Simulation summary

KTl5S3 in R3, rhombohedral / r²SCAN+rVV10 / magnetic moment: 0.00 μ_B/atom